Simulation summary

| Formula | Symmetry | Case | Theory | Remark | Defect formation energy [eV] |
|---|---|---|---|---|---|
| TiNb₄WC₄ | P1̄ | V_Nb[0] (site 1 of 2), 30 atoms per supercell, pure elements as reference | PBEsol | - | 4.34 |
| In2Ga2S3Se3 | Cm | neutral S interstitial, 30-atom cell, from the pure elements | rVV10 | - | 0.81 |
| BaTeI | C2/m | I_Te[0], 30 atoms per supercell, pure elements as reference | optB88-vdW | doubtful: it includes the strain energy of another functional's geometry | -0.84 |
| Ba₂Pt₆SnGe | C2/m | Ptᵢ[0], 30 atoms per supercell, pure elements as reference | optB88-vdW | doubtful: it includes the strain energy of another functional's geometry | 0.78 |
| Ba2CoSi2O7 | C2/c | neutral H interstitial, 24-atom cell, from the pure elements | HSE06 | - | 1.93 |
| La2PdGe2 | C2/m | neutral H interstitial, 30-atom cell, from the pure elements | r2SCAN | - | -0.74 |
| TaSi₂C₃ | Cm | Ta_Si[0] (site 3 of 4), 36 atoms per supercell, pure elements as reference | HSE06 | doubtful: it includes the strain energy of another functional's geometry | 0.37 |
| BaAuZnIn | R3m | neutral In vacancy, 32-atom cell, from the pure elements | r2SCAN | - | 0.98 |
| CaCu₂Zn₂ | I4/mmm | V_Zn[0], 25 atoms per supercell, pure elements as reference | r2SCAN | - | 1.03 |
| Zr₆CoSe₂ | P31m | Hᵢ[0], 27 atoms per supercell, pure elements as reference | PBEsol | - | -0.43 |
| TaNb5C3 | R3 | neutral Nb vacancy (site 2 of 3), 36-atom cell, from the pure elements | PET-MAD-S 1.6 (machine-learned potential) | - | 4.35 |
| CaRu₂P₂ | I4/mmm | V_Ca[0], 25 atoms per supercell, pure elements as reference | optB88-vdW | doubtful: it includes the strain energy of another functional's geometry | 3.15 |
| Sr₂IrGe | Amm2 | Irᵢ[0], 32 atoms per supercell, pure elements as reference | HSE06 | doubtful: it includes the strain energy of another functional's geometry | 1.45 |
| La₃Se₂S | P3̄m1 | V_La[0] (next to 3 S and 3 Se), 24 atoms per supercell, pure elements as reference | PBEsol | - | 2.52 |
| Ti₂TaB₆ | P3̄1m | Ta_Ti[0], 54 atoms per supercell, pure elements as reference | r2SCAN | - | 1.28 |
| La₂RuPd | Fm3̄m | V_Ru[0], 32 atoms per supercell, pure elements as reference | WC | doubtful: it includes the strain energy of another functional's geometry | 0.01 |
| In₄Al₃As₄Sb₃ | Imm2 | V_In[0] (site 3 of 4), 28 atoms per supercell, pure elements as reference | LDA | doubtful: it includes the strain energy of another functional's geometry | 3.61 |
| portlandite (CaH₂O₂) | - | V_O[0], 45 atoms per supercell, pure elements as reference | rVV10 | - | 4.25 |
| Mo₃S₃Br | R3̄ | V_Mo[0], 28 atoms per supercell, pure elements as reference | PET-OMat-S (machine-learned potential) | - | 2.50 |
| In₂AlP₃ | P2₁ | V_P[0] (next to 3 Al and 1 In), 24 atoms per supercell, pure elements as reference | BEEF-vdW | doubtful: it includes the strain energy of another functional's geometry | 3.33 |
| LaPdBi₂ | C2/m | Laᵢ[0], 32 atoms per supercell, pure elements as reference | PBEsol | - | 0.14 |
| Ta₂NbWC₂ | P3m1 | Wᵢ[0], 24 atoms per supercell, pure elements as reference | HSE06 | doubtful: it includes the strain energy of another functional's geometry | 8.77 |
| Ga₂Al₂PAs₃ | Amm2 | V_As[0] (site 1 of 2), 32 atoms per supercell, pure elements as reference | HSE06 | doubtful: it includes the strain energy of another functional's geometry | 3.95 |
| MgIn₅Se₈ | I4̄m2 | Nᵢ[0], 28 atoms per supercell, pure elements as reference | PBEsol | doubtful: it relaxed to a cell whose proportions differ from the given one's by over 8% | 2.06 |
| Ca₄MgSe₅ | R3̄m | Oᵢ[0], 30 atoms per supercell, pure elements as reference | r2SCAN | - | -1.16 |
| Hf5ZrC6 | P-3m1 | neutral Hf vacancy (site 1 of 3), 36-atom cell, from the pure elements | r2SCAN | - | 10.02 |
| Mg₂AuIn | P4/mmm | Bᵢ[0], 32 atoms per supercell, pure elements as reference | PET-OMat-S (machine-learned potential) | - | 2.17 |
| AgTl₂CrCl₆ | C2/m | Crᵢ[0], 30 atoms per supercell, pure elements as reference | HSE06 | doubtful: it includes the strain energy of another functional's geometry | -0.11 |
| Mg₃AgCu₂ | P4/mmm | V_Cu[0], 24 atoms per supercell, pure elements as reference | r²SCAN-L | doubtful: it includes the strain energy of another functional's geometry | 0.52 |
| CaAg₂TeSe₄ | Imma | V_Ag[0] (site 1 of 2), 32 atoms per supercell, pure elements as reference | PBEsol | - | 0.57 |
| TaVIr₂Ge₂ | Pm | Ir_Ta[0] (site 2 of 4), 48 atoms per supercell, pure elements as reference | r2SCAN | - | 2.78 |
| In₃GaAs₃Sb | R3m | In_Sb[0], 32 atoms per supercell, pure elements as reference | r²SCAN+rVV10 | doubtful | 1.39 |